Calculated properties

Compound & Symmetry & Case & Theory & Remark & Result \\
\hline
MgCp2 adsorbed on Mo(110), with half a layer of O in threefold hollows (2×1) & - & coverage 0.89 per nm², intact & rev-vdW-DF2 & partly dissociated, with a bond stretched by over 18% & shortest bond from adsorbate Mg to surface O 2.07 Å \\
amorphous In-Ga oxide (In:Ga = 3:1) & - & O atom (bonded to 1 In and 2 Ga; 3.20 Å from the defect) at an O vacancy (charge 0; the missing O was bonded to 2 In and 1 Ga; nearest metals Ga at 1.6 Å, In at 2.0 Å, In at 2.6 Å, In at 2.9 Å and In at 3.7 Å) & r2SCAN meta-GGA & not checked against measurements; a learned potential made the glass; with the core hole its sign may differ & initial-state O 1s binding-energy shift (relative to its element's mean in the defect-free film) -0.33 eV; initial-state O 1s binding-energy shift (relative to the same atom without the defect) -0.13 eV \\
Ge–O scission in Ge(OH)3-OH(aq) by HF + H3O⁺ & - & 3 further explicit waters, etchant at 1 mol/L, its parts already together, associative path & ωB97M-V/SMD//B3LYP-D4 & this method missed its lab check & gas-phase electronic part of the Gibbs energy barrier at 25 °C -90.3 kJ/mol; continuum solvation part of the Gibbs energy barrier at 25 °C 52.3 kJ/mol; zero-point part of the Gibbs energy barrier at 25 °C 15.6 kJ/mol; thermal enthalpy part of the Gibbs energy barrier at 25 °C -4.5 kJ/mol; entropic (-TΔS) part of the Gibbs energy barrier at 25 °C 63.2 kJ/mol \\
gas-phase reaction Ti(C5Me5)(OMe)3 + H2 → Ti(C5Me5)H(OMe)2 + MeOH & - & - & CCSD(T)//PBE0-D3(BJ) & not checked against measurements & activation enthalpy at 298 K (one step, from separated reactants) 130.8 kJ/mol \\
an isolated pair of neutral N and Fe atoms & - & lowest electronic state found, relative to the separate atoms & scalar-relativistic MP2 & not checked against measurements & interaction energy (0.9 Å apart) 26.79 eV \\
gas-phase dissociative electron attachment e⁻ + In(NHMe) → In + NHMe⁻ & - & - & B2GP-PLYP-D3(BJ)//ωB97X-D3(BJ) & not checked against measurements & thermochemical threshold energy at 0 K 2.39 eV \\
LaRh & #63 & r2SCAN structure, axes a < c < b & HSE06 hybrid DFT & - & mean Fermi velocity 6.43 ×10⁵ m/s \\
gas-phase dissociation Ti(NH2)2(NMe2)2 → Ti(NH2)2(NMe2) + NMe2 & - & - & PBE0-D3(BJ)//ωB97X-D3(BJ) & not checked against measurements & bond dissociation energy at 0 K 3.10 eV \\
hydroxylated monoclinic ZrO2(-111), with 4.5 bridging OH per nm², carrying the product of O-H* + RuCp2 → O-Ru(C5H5)* + CpH & - & reaction Ru(C5H5)* + H2 → RuH(C5H5)* + H* (with that H on an atom that held the fragment), 1.33 nm² cell & r2SCAN+rVV10 & not checked against measurements; a lower path may exist; the precursor's own reaction is doubtful & activation barrier (from the adsorbed state) 0.91 eV; transition-state energy (relative to the separated reactants) 0.83 eV \\
Mo monomer on Ru(0001) with a quarter of the first-layer atoms replaced by Ni & - & - & DFT (PBEsol) & the same calculation in r2SCAN+rVV10 missed its lab check on metal adatoms; the added element's arrangement is assumed & adsorption energy from the free atom (negative if bound) -6.128 eV \\
SiH2F adsorption on Ni-terminated δ-Ni2Si(100), axes ordered b < a < c & - & - & RPBE//rev-vdW-DF2 & the same calculation in rev-vdW-DF2 missed its lab check & formation energy (against HF(g), SiH4(g) and H2(g)) -2.29 eV \\
In2O3 in the amorphous phase & - & O atom (bonded to 3 In; 3.09 Å from the defect) at an O vacancy (charge 0; the missing O was bonded to 4 In; nearest metals In at 1.6 Å, In at 1.8 Å, In at 2.2 Å, In at 2.5 Å and In at 3.6 Å) & r2SCAN meta-GGA & such values missed their lab check; a learned potential made the glass & quadrupole coupling C_Q of ¹⁷O -2.36 MHz; field-gradient asymmetry η 0.82 \\
dissociative electron attachment to gas-phase InCl2(NH2) yielding Cl⁻ and InCl(NH2) & - & - & r2SCAN-D4//ωB97X-D3(BJ) & not checked against measurements & thermochemical threshold energy at 0 K 0.19 eV \\
polar orthorhombic (Pca21) HfO2 with Ca on 3.12% of the cation sites and compensating vacancies on 1.56% of the O sites & - & (001) film at 0% biaxial strain, one quasi-random Hf31CaO63 cell, uniform polarization reversal through the tetragonal structure & HSE06 on r2SCAN+rVV10 geometries & not checked against measurements & switching barrier 64.3 meV per formula unit \\
carbon-doped GaAs (F-43m) with a dopant concentration of 6.9×10²⁰ atoms/cm³ (3.12% of the arsenic replaced) & - & periodic array of neutral dopants, at the undoped r2SCAN lattice, no spin-orbit coupling & TASK on r2SCAN geometries & the same calculation in HSE06 missed its lab check & calculated change in the band gap (undoped host with as many holes in jellium) 0.009 eV; rise of the absorption edge (undoped host with as many holes in jellium) 0.429 eV; optical effective mass (undoped host with as many holes in jellium) 0.402 m_e; unscreened plasma energy (undoped host with as many holes in jellium) 1.54 eV \\
amorphous In-Ga-Zn-O (In:Ga:Zn = 2:1:1) & - & O atom (bonded to 1 In and 2 Ga; 3.89 Å from the defect) at an O vacancy (charge +2; the missing O was bonded to 2 Ga and 1 Zn; nearest metals Zn at 2.0 Å, Ga at 2.2 Å, Ga at 2.3 Å, Ga at 2.5 Å and Ga at 3.3 Å) & r2SCAN meta-GGA & not checked against measurements; a learned potential made the glass; without the cell's charged background, about 0.2 eV higher per unit of positive charge; with the core hole its sign may differ & initial-state O 1s binding-energy shift (relative to its element's mean in the defect-free film) -0.38 eV; initial-state O 1s binding-energy shift (relative to the same atom without the defect) 0.07 eV \\